Computed values

EAM (force field) predicts that Ni5Pd3 (P4/mmm, tetragonal) has a shear modulus (Hill average) of 52.20 GPa, a Young's modulus (Hill average) of 140.4 GPa, an elastic constant C11 of 232.7 GPa, an elastic constant C12 of 86.19 GPa, an elastic constant C13 of 133.9 GPa and an elastic constant C33 of 181.5 GPa.
MACE-MPA-0 (machine-learned potential) gives AgPSe (Pnma, orthorhombic) a shear modulus (Hill average) of 13.09 GPa, a Young's modulus (Hill average) of 35.63 GPa, a Poisson's ratio (Hill average) of 0.361, a longitudinal speed of sound in a polycrystal of 3.396 km/s, a transverse speed of sound in a polycrystal of 1.585 km/s and an elastic Debye temperature of 186.5 K.
PET-OMat-S (machine-learned potential) predicts that Pt7Nb6 (R-3m, rhombohedral) has a shear modulus (Hill average) of 77.96 GPa, a Young's modulus (Hill average) of 208.8 GPa, an elastic constant C11 of 382.9 GPa, an elastic constant C12 of 159.0 GPa, an elastic constant C13 of 119.0 GPa and an elastic constant C33 of 393.7 GPa.
MACE-MPA-0 (machine-learned potential) gives Nb2CrTiC4 (C2/m, monoclinic) a shear modulus (Hill average) of 169.7 GPa, a Young's modulus (Hill average) of 424.6 GPa, a Poisson's ratio (Hill average) of 0.251, a longitudinal speed of sound in a polycrystal of 8.743 km/s, a transverse speed of sound in a polycrystal of 5.039 km/s and an elastic Debye temperature of 764.0 K.